crystal; symmetry; theory; remark; result
barium gold tin sulfide BaAu2SnS4; I222; PBEsol; -; "mh* (harmonic average over directions) 0.477 mₑ; Voigt–Reuss–Hill shear modulus 10.44 GPa; Young's modulus (Voigt–Reuss–Hill average) 28.27 GPa; Hill-averaged Poisson ratio 0.355; polycrystalline longitudinal sound velocity 2.700 km s⁻¹"
Ga4Al2AsSb5; C2; LDA; doubtful: the gap is so narrow that the bands may be inverted; mh* (harmonic average over directions) 0.054 mₑ
InSeF; C2/m; LDA; -; "mh* (harmonic average over directions) 0.634 mₑ; Voigt–Reuss–Hill shear modulus 12.62 GPa; Young's modulus (Voigt–Reuss–Hill average) 33.44 GPa; Hill-averaged Poisson ratio 0.325"
In2Al3GaTe5Se; Cm; MS-B86bl; -; mh* (harmonic average over directions) 0.545 mₑ
CdHg2Zn2Te5; C2; r2SCAN+D4; -; mh* (harmonic average over directions) 0.164 mₑ
CuTeSeCl; P21/c; rVV10; doubtful; mh* (harmonic average over directions) 2.304 mₑ
MgCd3SSe3; Cm; PBEsol+D3(BJ); -; mh* (harmonic average over directions) 0.277 mₑ
SbSe2; C2/m; r2SCAN+D3(BJ); -; mh* (harmonic average over directions) 0.244 mₑ
potassium strontium bismuth oxide KSr2BiO5; Immm; r²SCAN; doubtful; mh* (harmonic average over directions) 2.468 mₑ
barium calcium aluminum phosphide Ba2CaAl2P4; C2/m; TASK; -; mh* (harmonic average over directions) 0.820 mₑ
hafnium tin sulfide HfSnS4; P21/m; SCAN; -; mh* (harmonic average over directions) 0.972 mₑ
Ti2GeO6; C222; LDA; doubtful; mh* (harmonic average over directions) 2.218 mₑ